DFT results

1. BiSbS3 [Pnma]: r²SCAN+rVV10 shifted to the HSE06 gap refractive index n$_a$ at 589 nm 3.84, refractive index n along [010] at λ = 589 nm 4.32, refractive index n$_c$ at 589 nm 4.40
2. VW$_2$Ir$_3$ [Pmmm, #47]: r²SCAN real permittivity ε′ at 633 nm 8.0, imaginary dielectric function ε$_2$(633 nm) 28
3. CaAgAuZn2 [Imm2]: r²SCAN absorption cross section per particle volume (C$_{abs}$/V) for a small sphere immersed in water, 400 to 700 nm 24 μm²/μm³, absorption cross section per particle volume (C$_{abs}$/V) for a small sphere immersed in water, 700 to 1350 nm 3.0 μm²/μm³
4. Mn$_3$CoPt$_{12}$ [P4/mmm, #123]: r²SCAN DOS at E$_F$ with SOC 0.78 per eV per atom, cohesive energy per atom with spin-orbit coupling (SOC) 5.15 eV per atom
5. ScAu$_2$Ga [P6$_3$/mmc, #194]: r²SCAN modulus of rigidity 45.8 GPa, Young's modulus (Y) 122 GPa, ν 0.34, crystal density 11.5 g/cc, bulk modulus under hydrostatic loading 124 GPa, Ranganathan–Ostoja-Starzewski anisotropy index 0.21
6. BiMoO$_4$F [P2$_1$/c, #14]: r²SCAN number of 6s electrons per bismuth atom in filled states 1.8, normalized first moment of the occupied Bi 6s projected density of states about the VBM -7.60 eV, number of 6p electrons per bismuth atom in filled states 1.0, normalized first moment of the occupied Bi 6p projected density of states about the VBM -4.22 eV, number of 4d electrons per molybdenum atom in filled states 3.4, normalized first moment of the occupied Mo 4d projected density of states about the VBM -4.04 eV
7. Li$_6$Cr$_2$O$_7$ [P-1, #2]: r²SCAN+U principal component of the electric field gradient at the chromium site -6.32 ×10²¹ V/m², Cr quadrupolar asymmetry parameter η$_Q$ 0.32, absolute value of the nuclear quadrupole coupling constant of chromium 22.9 MHz, position of the highest-frequency peak in the chromium NQR spectrum 11.6 MHz
8. C$_{12}$H$_{14}$O$_5$S [P-1, #2]: r²SCAN+rVV10 shifted to the HSE06 gap threshold energy for direct absorption of 1 per micrometer 6.15 eV, calculated absorption onset relative to the band gap 0.17 eV, threshold energy for direct absorption of 10 per micrometer 6.41 eV, α$_{direct}$ at λ = 589 nm 0.00 per μm, ideal solar cell efficiency η (thickness L = 0.5 μm, direct absorption) 0.0 %